Relaxed structures from a DFT study of a neutral N atom on Si's site in clean Si(001)-2×1, with its top layer of Ge

They can include metastable forms and reference structures, such as a clean host or a free molecule. Learned potentials proposed many of the starting structures, and made any amorphous part.

A slab (Ge16H32NSi207, net moment 1 μB), relaxed in r2SCAN+rVV10 with the first 64 atoms held:
256
Lattice="15.3748 0 0 0 15.3748 0 0 0 32.5" pbc="T T F"
H 1.133 1.922 6
H 2.711 1.922 6
H 4.977 1.922 6
H 6.554 1.922 6
H 8.82 1.922 6
H 10.398 1.922 6
H 12.664 1.922 6
H 14.242 1.922 6
H 1.133 5.766 6
H 2.711 5.766 6
H 4.977 5.766 6
H 6.554 5.766 6
H 8.82 5.766 6
H 10.398 5.766 6
H 12.664 5.766 6
H 14.242 5.766 6
H 1.133 9.609 6
H 2.711 9.609 6
H 4.977 9.609 6
H 6.554 9.609 6
H 8.82 9.609 6
H 10.398 9.609 6
H 12.664 9.609 6
H 14.242 9.609 6
H 1.133 13.453 6
H 2.711 13.453 6
H 4.977 13.453 6
H 6.554 13.453 6
H 8.82 13.453 6
H 10.398 13.453 6
H 12.664 13.453 6
H 14.242 13.453 6
Si 0 1.922 6.968
Si 3.844 1.922 6.968
Si 7.687 1.922 6.968
Si 11.531 1.922 6.968
Si 0 5.766 6.968
Si 3.844 5.766 6.968
Si 7.687 5.766 6.968
Si 11.531 5.766 6.968
Si 0 9.609 6.968
Si 3.844 9.609 6.968
Si 7.687 9.609 6.968
Si 11.531 9.609 6.968
Si 0 13.453 6.968
Si 3.844 13.453 6.968
Si 7.687 13.453 6.968
Si 11.531 13.453 6.968
Si 0 0 8.327
Si 3.844 0 8.327
Si 7.687 0 8.327
Si 11.531 0 8.327
Si 0 3.844 8.327
Si 3.844 3.844 8.327
Si 7.687 3.844 8.327
Si 11.531 3.844 8.327
Si 0 7.687 8.327
Si 3.844 7.687 8.327
Si 7.687 7.687 8.327
Si 11.531 7.687 8.327
Si 0 11.531 8.327
Si 3.844 11.531 8.327
Si 7.687 11.531 8.327
Si 11.531 11.531 8.327
Si 1.921 0 9.681
Si 5.766 0 9.688
Si 9.611 0 9.681
Si 13.453 0 9.697
Si 1.921 3.844 9.68
Si 5.765 3.844 9.686
Si 9.609 3.845 9.68
Si 13.453 3.845 9.688
Si 1.922 7.687 9.68
Si 5.766 7.687 9.686
Si 9.61 7.687 9.68
Si 13.453 7.687 9.689
Si 1.921 11.53 9.68
Si 5.765 11.531 9.686
Si 9.61 11.53 9.68
Si 13.453 11.53 9.688
Si 1.919 1.923 11.034
Si 5.766 1.924 11.047
Si 9.612 1.924 11.035
Si 1.921 5.766 11.035
Si 5.766 5.765 11.046
Si 9.61 5.766 11.035
Si 1.921 9.609 11.035
Si 5.766 9.609 11.046
Si 9.61 9.609 11.035
Si 1.919 13.451 11.034
Si 5.765 13.451 11.047
Si 9.612 13.451 11.035
Si 13.453 1.93 11.057
Si 13.453 5.766 11.051
Si 13.453 9.609 11.051
Si 13.453 13.445 11.058
Si 0.011 1.931 12.409
Si 3.834 1.924 12.396
Si 7.697 1.923 12.396
Si 11.52 1.933 12.41
Si 0.009 5.767 12.402
Si 3.836 5.766 12.397
Si 7.695 5.766 12.397
Si 11.523 5.767 12.403
Si 0.008 9.607 12.402
Si 3.836 9.609 12.397
Si 7.695 9.608 12.397
Si 11.523 9.608 12.403
Si 0.011 13.443 12.409
Si 11.52 13.443 12.41
Si 3.834 13.451 12.396
Si 7.697 13.451 12.396
Si 3.828 0 13.75
Si 7.698 0 13.75
Si 0.006 0 13.753
Si 11.521 0 13.752
Si 3.833 3.846 13.755
Si 7.704 3.845 13.755
Si 0.023 3.856 13.774
Si 11.513 3.858 13.777
Si 0.009 7.687 13.762
Si 3.831 7.688 13.754
Si 7.694 7.687 13.755
Si 11.515 7.688 13.763
Si 0.024 11.518 13.774
Si 3.833 11.53 13.756
Si 7.704 11.529 13.755
Si 11.514 11.518 13.777
Si 1.916 0 15.128
Si 5.762 0 15.078
Si 9.61 0 15.127
Si 13.45 0 15.091
Si 5.769 3.839 15.08
Si 13.458 3.848 15.1
Si 1.924 7.687 15.141
Si 5.761 7.688 15.089
Si 9.599 7.687 15.142
Si 13.449 7.687 15.095
Si 5.77 11.537 15.081
Si 13.458 11.528 15.1
Si 1.941 3.863 15.162
Si 9.595 3.865 15.164
Si 1.942 11.511 15.163
Si 9.595 11.509 15.164
Si 5.767 1.919 16.428
Si 13.455 1.92 16.442
Si 5.765 5.758 16.427
Si 13.453 5.77 16.447
Si 5.765 9.617 16.428
Si 13.454 9.605 16.447
Si 5.768 13.457 16.427
Si 13.455 13.455 16.442
Si 1.917 1.921 16.497
Si 9.618 1.92 16.495
Si 1.947 5.797 16.543
Si 9.579 5.799 16.548
Si 1.948 9.577 16.544
Si 9.58 9.575 16.546
Si 1.917 13.454 16.497
Si 9.618 13.454 16.495
Si 3.873 1.917 17.808
Si 7.663 1.917 17.806
Si 11.567 1.916 17.831
Si 15.343 1.918 17.833
Si 11.557 5.767 17.834
Si 15.347 5.767 17.835
Si 11.558 9.605 17.833
Si 15.348 9.608 17.835
Si 3.874 13.459 17.808
Si 7.664 13.458 17.807
Si 11.567 13.457 17.831
Si 15.343 13.456 17.832
Si 3.93 5.8 17.874
Si 7.594 5.8 17.882
Si 3.93 9.575 17.877
Si 7.595 9.574 17.881
Si 3.909 0 19.166
Si 7.674 0 19.163
Si 11.609 -0.001 19.2
Si 15.344 -0.001 19.199
Si 3.873 3.839 19.158
Si 7.63 3.835 19.16
Si 11.563 3.84 19.184
Si 15.307 3.841 19.189
Si 0.006 7.688 19.185
Si 11.548 7.687 19.184
Si 3.873 11.539 19.159
Si 7.63 11.538 19.16
Si 11.564 11.533 19.183
Si 15.307 11.534 19.188
Si 4.152 7.685 19.319
Si 7.39 7.688 19.326
Si 1.953 0 20.443
Si 9.636 0.003 20.444
Si 1.907 3.845 20.433
Si 9.588 3.843 20.436
Si 2.039 7.687 20.427
Si 9.52 7.689 20.413
Si 1.906 11.537 20.433
Si 9.589 11.533 20.435
N 5.772 7.685 20.509
Si 5.798 0 20.586
Si 13.428 3.841 20.643
Si 5.748 3.93 20.576
Si 13.471 7.687 20.641
Si 5.748 11.444 20.577
Si 13.428 11.531 20.643
Si 13.483 -0.001 20.669
Si 9.615 5.78 21.745
Si 5.77 6.055 21.728
Si 5.776 9.321 21.728
Si 9.615 9.598 21.746
Si 1.944 1.927 21.775
Si 9.619 1.927 21.781
Si 1.909 5.773 21.759
Si 1.909 9.606 21.752
Si 1.942 13.453 21.783
Si 9.619 13.452 21.776
Si 5.782 1.959 21.967
Si 13.441 5.764 22.031
Si 13.44 9.607 22.031
Si 5.779 13.418 21.967
Si 13.458 1.933 22.055
Si 13.459 13.439 22.056
Si 7.694 5.74 23.114
Si 3.83 5.995 23.131
Si 3.83 9.394 23.123
Si 7.692 9.647 23.118
Si 3.81 1.796 23.243
Si 7.753 2.055 23.249
Si 7.756 13.332 23.241
Si 3.813 13.592 23.249
Si 11.438 1.808 23.308
Si 0.118 2.057 23.289
Si 0.084 5.634 23.275
Si 11.424 5.894 23.273
Si 11.425 9.471 23.276
Si 0.087 9.724 23.269
Si 0.111 13.301 23.302
Si 11.435 13.556 23.301
Ge 3.058 3.908 23.982
Ge 3.058 11.479 23.981
Ge 8.608 0.006 24.082
Ge 10.529 3.863 24.091
Ge 0.967 7.679 24.058
Ge 8.622 7.693 24.051
Ge 10.53 11.505 24.093
Ge 0.968 15.366 24.084
Ge 8.09 3.925 24.777
Ge 3.362 7.697 24.824
Ge 8.09 11.466 24.777
Ge 3.358 0.008 24.87
Ge 0.685 3.87 24.861
Ge 10.985 7.683 24.903
Ge 0.682 11.484 24.863
Ge 10.977 15.369 24.891

A slab (Ge16H32NSi207, net moment 1 μB), relaxed in r2SCAN+rVV10 with the first 64 atoms held:
256
Lattice="15.3748 0 0 0 15.3748 0 0 0 32.5" pbc="T T F"
H 1.133 1.922 6
H 2.711 1.922 6
H 4.977 1.922 6
H 6.554 1.922 6
H 8.82 1.922 6
H 10.398 1.922 6
H 12.664 1.922 6
H 14.242 1.922 6
H 1.133 5.766 6
H 2.711 5.766 6
H 4.977 5.766 6
H 6.554 5.766 6
H 8.82 5.766 6
H 10.398 5.766 6
H 12.664 5.766 6
H 14.242 5.766 6
H 1.133 9.609 6
H 2.711 9.609 6
H 4.977 9.609 6
H 6.554 9.609 6
H 8.82 9.609 6
H 10.398 9.609 6
H 12.664 9.609 6
H 14.242 9.609 6
H 1.133 13.453 6
H 2.711 13.453 6
H 4.977 13.453 6
H 6.554 13.453 6
H 8.82 13.453 6
H 10.398 13.453 6
H 12.664 13.453 6
H 14.242 13.453 6
Si 0 1.922 6.968
Si 3.844 1.922 6.968
Si 7.687 1.922 6.968
Si 11.531 1.922 6.968
Si 0 5.766 6.968
Si 3.844 5.766 6.968
Si 7.687 5.766 6.968
Si 11.531 5.766 6.968
Si 0 9.609 6.968
Si 3.844 9.609 6.968
Si 7.687 9.609 6.968
Si 11.531 9.609 6.968
Si 0 13.453 6.968
Si 3.844 13.453 6.968
Si 7.687 13.453 6.968
Si 11.531 13.453 6.968
Si 0 0 8.327
Si 3.844 0 8.327
Si 7.687 0 8.327
Si 11.531 0 8.327
Si 0 3.844 8.327
Si 3.844 3.844 8.327
Si 7.687 3.844 8.327
Si 11.531 3.844 8.327
Si 0 7.687 8.327
Si 3.844 7.687 8.327
Si 7.687 7.687 8.327
Si 11.531 7.687 8.327
Si 0 11.531 8.327
Si 3.844 11.531 8.327
Si 7.687 11.531 8.327
Si 11.531 11.531 8.327
Si 1.92 0 9.681
Si 5.765 0 9.688
Si 9.61 0 9.681
Si 13.453 0 9.697
Si 1.922 3.844 9.68
Si 5.766 3.844 9.686
Si 9.61 3.844 9.68
Si 13.453 3.845 9.688
Si 1.921 7.687 9.68
Si 5.765 7.687 9.686
Si 9.609 7.687 9.68
Si 13.453 7.687 9.689
Si 1.922 11.53 9.68
Si 5.766 11.531 9.686
Si 9.61 11.53 9.68
Si 13.453 11.53 9.688
Si 1.919 1.924 11.035
Si 5.766 1.924 11.047
Si 9.612 1.923 11.034
Si 1.921 5.766 11.035
Si 5.766 5.766 11.046
Si 9.61 5.766 11.035
Si 1.921 9.608 11.035
Si 5.766 9.609 11.046
Si 9.61 9.609 11.035
Si 1.919 13.451 11.035
Si 5.766 13.451 11.047
Si 9.612 13.451 11.034
Si 13.453 1.93 11.058
Si 13.453 5.766 11.051
Si 13.453 9.609 11.051
Si 13.453 13.445 11.057
Si 0.011 1.932 12.41
Si 3.834 1.924 12.396
Si 7.697 1.923 12.396
Si 11.52 1.932 12.409
Si 0.008 5.767 12.403
Si 3.836 5.766 12.397
Si 7.695 5.766 12.397
Si 11.523 5.767 12.402
Si 0.008 9.607 12.403
Si 3.836 9.609 12.397
Si 7.695 9.609 12.397
Si 11.523 9.608 12.402
Si 0.011 13.442 12.41
Si 11.52 13.444 12.409
Si 3.834 13.451 12.396
Si 7.697 13.451 12.396
Si 3.833 0 13.75
Si 7.704 0 13.75
Si 0.01 0 13.752
Si 11.525 0.001 13.753
Si 3.827 3.846 13.755
Si 7.698 3.845 13.756
Si 0.017 3.857 13.777
Si 11.507 3.857 13.774
Si 0.016 7.687 13.763
Si 3.837 7.688 13.755
Si 7.7 7.687 13.754
Si 11.522 7.688 13.762
Si 0.018 11.517 13.777
Si 3.827 11.53 13.755
Si 7.698 11.529 13.755
Si 11.508 11.519 13.774
Si 1.921 0 15.127
Si 5.769 0 15.078
Si 9.615 0 15.128
Si 13.456 0 15.091
Si 5.761 3.838 15.081
Si 13.448 3.847 15.099
Si 1.932 7.688 15.142
Si 5.77 7.687 15.089
Si 9.607 7.687 15.141
Si 13.457 7.687 15.095
Si 5.762 11.536 15.081
Si 13.448 11.527 15.1
Si 1.936 3.866 15.164
Si 9.589 3.864 15.163
Si 1.936 11.509 15.165
Si 9.59 11.511 15.162
Si 5.763 1.918 16.427
Si 13.451 1.92 16.442
Si 5.766 5.758 16.428
Si 13.452 5.77 16.447
Si 5.766 9.616 16.427
Si 13.453 9.605 16.447
Si 5.764 13.456 16.428
Si 13.451 13.454 16.442
Si 1.913 1.921 16.495
Si 9.614 1.921 16.497
Si 1.951 5.8 16.547
Si 9.583 5.798 16.544
Si 1.952 9.575 16.548
Si 9.584 9.577 16.543
Si 1.913 13.455 16.495
Si 9.614 13.454 16.497
Si 3.867 1.917 17.807
Si 7.657 1.915 17.808
Si 11.563 1.918 17.832
Si 15.339 1.918 17.831
Si 11.558 5.767 17.835
Si 15.348 5.769 17.833
Si 11.559 9.607 17.835
Si 15.349 9.607 17.834
Si 3.868 13.458 17.806
Si 7.658 13.458 17.808
Si 11.563 13.457 17.833
Si 15.338 13.459 17.831
Si 3.936 5.801 17.881
Si 7.601 5.8 17.877
Si 3.937 9.574 17.882
Si 7.601 9.575 17.874
Si 3.858 0 19.163
Si 7.623 0 19.166
Si 11.562 0.001 19.199
Si 15.297 0.001 19.2
Si 3.901 3.836 19.16
Si 7.658 3.836 19.16
Si 11.599 3.841 19.188
Si 15.342 3.842 19.183
Si 11.525 7.687 19.185
Si 15.358 7.688 19.184
Si 3.901 11.539 19.16
Si 7.657 11.536 19.158
Si 11.599 11.534 19.189
Si 15.342 11.535 19.183
Si 4.141 7.687 19.326
Si 7.38 7.689 19.319
Si 9.578 0.001 20.443
Si 1.942 3.843 20.434
Si 9.625 3.839 20.433
Si 2.012 7.686 20.413
Si 9.492 7.688 20.427
Si 1.943 11.532 20.435
Si 9.624 11.53 20.432
Si 1.896 15.372 20.444
N 5.758 7.689 20.509
Si 5.733 0 20.586
Si 13.478 3.844 20.642
Si 5.783 3.931 20.577
Si 13.435 7.688 20.641
Si 5.783 11.445 20.576
Si 13.478 11.534 20.642
Si 13.423 0.001 20.669
Si 1.916 5.777 21.746
Si 5.755 6.053 21.728
Si 5.761 9.319 21.728
Si 1.916 9.595 21.745
Si 1.912 1.923 21.776
Si 9.59 1.923 21.783
Si 9.622 5.769 21.752
Si 9.622 9.603 21.758
Si 1.912 13.448 21.781
Si 9.587 13.448 21.776
Si 5.753 1.957 21.967
Si 13.466 5.768 22.031
Si 13.464 9.61 22.031
Si 5.749 13.416 21.967
Si 13.447 1.936 22.056
Si 13.448 13.442 22.055
Si 3.839 5.728 23.118
Si 7.701 5.981 23.123
Si 7.701 9.38 23.131
Si 3.837 9.634 23.114
Si 7.718 1.782 23.25
Si 3.775 2.043 23.241
Si 3.778 13.319 23.249
Si 7.721 13.579 23.243
Si 0.096 1.818 23.302
Si 11.42 2.073 23.302
Si 11.444 5.65 23.269
Si 0.107 5.903 23.277
Si 0.107 9.48 23.273
Si 11.447 9.74 23.274
Si 11.414 13.317 23.29
Si 0.093 13.566 23.307
Ge 8.473 3.895 23.981
Ge 8.473 11.467 23.982
Ge 10.563 0.007 24.085
Ge 1.002 3.87 24.093
Ge 2.909 7.682 24.052
Ge 10.564 7.695 24.058
Ge 1.002 11.511 24.092
Ge 2.923 15.368 24.081
Ge 3.441 3.909 24.777
Ge 8.169 7.678 24.824
Ge 3.442 11.449 24.778
Ge 0.554 0.005 24.891
Ge 10.849 3.89 24.863
Ge 0.546 7.691 24.904
Ge 10.847 11.503 24.862
Ge 8.174 15.367 24.87

A slab (Ge16H32NSi207, net moment 1 μB), relaxed in r2SCAN+rVV10 with the first 64 atoms held:
256
Lattice="15.3748 0 0 0 15.3748 0 0 0 32.5" pbc="T T F"
H 1.133 1.922 6
H 2.711 1.922 6
H 4.977 1.922 6
H 6.554 1.922 6
H 8.82 1.922 6
H 10.398 1.922 6
H 12.664 1.922 6
H 14.242 1.922 6
H 1.133 5.766 6
H 2.711 5.766 6
H 4.977 5.766 6
H 6.554 5.766 6
H 8.82 5.766 6
H 10.398 5.766 6
H 12.664 5.766 6
H 14.242 5.766 6
H 1.133 9.609 6
H 2.711 9.609 6
H 4.977 9.609 6
H 6.554 9.609 6
H 8.82 9.609 6
H 10.398 9.609 6
H 12.664 9.609 6
H 14.242 9.609 6
H 1.133 13.453 6
H 2.711 13.453 6
H 4.977 13.453 6
H 6.554 13.453 6
H 8.82 13.453 6
H 10.398 13.453 6
H 12.664 13.453 6
H 14.242 13.453 6
Si 0 1.922 6.968
Si 3.844 1.922 6.968
Si 7.687 1.922 6.968
Si 11.531 1.922 6.968
Si 0 5.766 6.968
Si 3.844 5.766 6.968
Si 7.687 5.766 6.968
Si 11.531 5.766 6.968
Si 0 9.609 6.968
Si 3.844 9.609 6.968
Si 7.687 9.609 6.968
Si 11.531 9.609 6.968
Si 0 13.453 6.968
Si 3.844 13.453 6.968
Si 7.687 13.453 6.968
Si 11.531 13.453 6.968
Si 0 0 8.327
Si 3.844 0 8.327
Si 7.687 0 8.327
Si 11.531 0 8.327
Si 0 3.844 8.327
Si 3.844 3.844 8.327
Si 7.687 3.844 8.327
Si 11.531 3.844 8.327
Si 0 7.687 8.327
Si 3.844 7.687 8.327
Si 7.687 7.687 8.327
Si 11.531 7.687 8.327
Si 0 11.531 8.327
Si 3.844 11.531 8.327
Si 7.687 11.531 8.327
Si 11.531 11.531 8.327
Si 1.92 0.001 9.681
Si 5.766 0.002 9.687
Si 9.612 0.001 9.681
Si 13.453 0.006 9.695
Si 1.921 3.844 9.68
Si 5.765 3.844 9.685
Si 9.61 3.844 9.68
Si 13.453 3.845 9.687
Si 1.921 7.685 9.68
Si 5.766 7.686 9.686
Si 9.61 7.686 9.68
Si 13.453 7.685 9.689
Si 1.921 11.53 9.681
Si 5.765 11.531 9.686
Si 9.61 11.53 9.681
Si 13.453 11.529 9.689
Si 1.919 1.924 11.035
Si 5.766 1.925 11.048
Si 9.613 1.924 11.036
Si 1.92 5.764 11.037
Si 5.766 5.764 11.046
Si 9.61 5.764 11.037
Si 1.92 9.607 11.035
Si 5.766 9.607 11.044
Si 9.611 9.606 11.036
Si 1.917 13.454 11.035
Si 5.765 13.454 11.045
Si 9.614 13.453 11.034
Si 13.452 13.453 11.05
Si 13.453 1.934 11.061
Si 13.453 5.762 11.051
Si 13.453 9.605 11.052
Si 0.012 1.935 12.412
Si 3.834 1.926 12.396
Si 7.698 1.925 12.397
Si 11.519 1.937 12.414
Si 0.007 5.761 12.405
Si 3.837 5.763 12.398
Si 7.694 5.763 12.398
Si 11.524 5.762 12.404
Si 0.008 9.601 12.404
Si 3.837 9.607 12.395
Si 7.695 9.605 12.395
Si 11.523 9.602 12.405
Si 11.526 13.45 12.405
Si 0.004 13.451 12.405
Si 3.833 13.457 12.393
Si 7.698 13.457 12.392
Si 3.832 11.534 13.744
Si 7.706 11.533 13.743
Si 0.004 0.006 13.757
Si 3.828 0.005 13.751
Si 7.697 0.003 13.751
Si 11.52 0.004 13.755
Si 3.834 3.844 13.761
Si 7.704 3.843 13.76
Si 0.028 3.856 13.787
Si 11.511 3.859 13.789
Si 0.008 7.677 13.766
Si 3.831 7.684 13.754
Si 7.693 7.683 13.755
Si 11.515 7.677 13.766
Si 0.011 11.522 13.762
Si 11.525 11.522 13.764
Si 1.916 0.009 15.13
Si 5.761 0.009 15.083
Si 9.609 0.007 15.129
Si 13.448 0.001 15.097
Si 5.77 3.835 15.087
Si 13.459 3.843 15.11
Si 1.925 7.677 15.141
Si 5.761 7.685 15.09
Si 9.598 7.675 15.143
Si 13.448 7.674 15.101
Si 1.928 11.526 15.133
Si 5.771 11.545 15.064
Si 9.608 11.522 15.136
Si 13.457 11.512 15.107
Si 1.95 3.868 15.177
Si 9.589 3.868 15.178
Si 5.768 1.922 16.445
Si 5.765 5.752 16.432
Si 5.765 9.629 16.406
Si 13.456 13.448 16.436
Si 5.767 13.461 16.421
Si 1.924 1.923 16.512
Si 9.609 1.921 16.51
Si 13.449 1.918 16.458
Si 13.457 5.76 16.462
Si 1.921 9.596 16.496
Si 9.605 9.592 16.502
Si 13.449 9.584 16.463
Si 1.917 13.456 16.484
Si 9.617 13.454 16.485
Si 1.972 5.797 16.569
Si 9.558 5.796 16.571
Si 3.878 1.928 17.836
Si 7.659 1.927 17.834
Si 11.556 1.908 17.85
Si 15.344 1.911 17.841
Si 11.551 5.749 17.837
Si 15.362 5.756 17.847
Si 3.886 9.611 17.8
Si 7.639 9.607 17.81
Si 11.545 9.578 17.842
Si 15.355 9.584 17.837
Si 11.566 13.44 17.818
Si 15.347 13.442 17.822
Si 3.87 13.47 17.798
Si 7.663 13.468 17.798
Si 3.96 5.816 17.916
Si 7.567 5.816 17.919
Si 3.869 11.542 19.129
Si 7.626 11.542 19.132
Si 3.885 3.842 19.21
Si 7.607 3.839 19.21
Si 11.546 3.834 19.208
Si 15.313 3.83 19.204
Si 0.045 7.667 19.208
Si 11.518 7.65 19.201
Si 11.561 11.519 19.172
Si 15.308 11.516 19.174
Si 11.603 15.346 19.194
Si 3.913 15.37 19.179
Si 7.668 15.369 19.177
Si 15.347 15.355 19.19
Si 4.201 7.789 19.26
Si 7.335 7.781 19.274
N 5.765 8.077 20.174
Si 2.107 7.672 20.444
Si 9.464 7.651 20.43
Si 1.909 11.522 20.411
Si 9.58 11.523 20.411
Si 1.949 15.362 20.444
Si 1.907 3.828 20.466
Si 9.57 3.839 20.476
Si 9.635 15.355 20.451
Si 13.426 3.817 20.647
Si 13.473 7.656 20.63
Si 5.742 11.451 20.551
Si 13.429 11.498 20.625
Si 5.798 15.307 20.614
Si 13.482 15.326 20.648
Si 5.744 3.754 20.667
Si 5.762 9.286 21.552
Si 1.907 9.602 21.75
Si 9.611 9.582 21.708
Si 1.931 1.898 21.8
Si 9.611 1.9 21.791
Si 1.966 5.751 21.803
Si 9.569 5.759 21.835
Si 1.936 13.43 21.763
Si 9.612 13.424 21.788
Si 13.455 1.878 22.022
Si 13.45 5.741 22.036
Si 13.446 9.576 22.015
Si 5.774 13.357 21.963
Si 13.462 13.393 22.046
Si 5.774 1.819 22.052
Si 5.785 5.498 22.225
Si 7.67 9.469 23.012
Si 3.87 9.265 23.068
Si 11.42 9.454 23.237
Si 3.795 13.479 23.224
Si 3.769 1.686 23.316
Si 11.458 1.758 23.282
Si 7.791 1.894 23.297
Si 0.079 1.981 23.291
Si 0.086 5.587 23.288
Si 3.766 5.766 23.348
Si 11.443 5.877 23.306
Si 0.088 9.673 23.26
Si 0.114 13.237 23.287
Si 7.734 13.174 23.259
Si 11.446 13.524 23.312
Si 7.773 5.434 23.422
Ge 3.086 11.336 23.933
Ge 10.627 3.802 24.134
Ge 8.597 7.538 24.053
Ge 0.968 7.629 24.071
Ge 10.499 11.468 24.062
Ge 8.633 15.195 24.099
Ge 0.949 15.294 24.093
Ge 2.881 3.717 24.158
Ge 8.047 11.266 24.739
Ge 3.362 7.647 24.85
Ge 0.49 3.778 24.896
Ge 10.965 7.691 24.892
Ge 0.708 11.421 24.86
Ge 3.329 15.234 24.891
Ge 11.007 15.329 24.898
Ge 8.277 3.636 24.981
